Calculated properties

A neutral Te vacancy (site 5 of 6) in a sheet of Bi5SbSe3Te6 (30-atom cell) was studied in r2SCAN (remark: doubtful), where its VBM depth below vacuum equals 4.78 eV.

a (1 0 0)-oriented orthorhombic dicalcium plumbide surface (space group Pnma) (18.4 Å thick) was studied in HSEsol, where its VBM depth below vacuum equals 2.70 eV.

Within N12-SX, a (1 1 0)-oriented tetragonal As2BaGe surface (space group I-42d) (15.8 Å thick) is found to have a VBM depth below vacuum of 3.75 eV.

a (0 1 0)-oriented monoclinic GeN2OSi surface (space group Cc) (8.5 Å thick) was studied in r2SCAN, where its VBM depth below vacuum equals 6.80 eV.